DFT results

- Pd2Al3 (P-3m1), D5_13, tensile loading in the [10-10] direction under uniaxial stress: DFT-r2SCAN (remark: not checked against measurements) engineering tensile strain at the peak stress 20 %
- Pd2Si (P-62m), Fe2P-type structure, in tension along [0001], other stresses relaxed: DFT-PBEsol (remark: not checked against measurements; in r2SCAN an instability sets in before the peak) engineering tensile strain at the peak stress 45 %
- Ni2Si (Pnma), Co2Si-type structure, axes b < a < c, in tension along [100], other stresses relaxed: RPBE (remark: not checked against measurements) engineering tensile strain at the peak stress 6.2 %
- silica (P41212), α-cristobalite, uniaxial tension along [100], other stresses relaxed: RPBE (remark: not checked against measurements; the crystal gives way abruptly) engineering tensile strain at the peak stress 33.8 %
- lithium fluoride (Fm-3m), [110] tensile deformation with full transverse and shear relaxation: RPBE (remark: not checked against measurements; in r2SCAN an instability sets in before the peak) engineering tensile strain at the peak stress 22.5 %
- trinickel aluminide (Pm-3m), L12, pulled along [111], free to relax laterally and in shear: DFT-PBEsol (remark: not checked against measurements; in PBEsol an instability sets in before the peak) engineering tensile strain at the peak stress 25 %
- cadmium selenide (P63mc), wurtzite phase, under uniaxial tensile stress in the [10-10] direction: RPBE (remark: not checked against measurements) engineering tensile strain at the peak stress 14.4 %
- gallium antimonide (F-43m), [221] tensile deformation with full transverse and shear relaxation: DFT-r2SCAN (remark: not checked against measurements) engineering tensile strain at the peak stress 20 %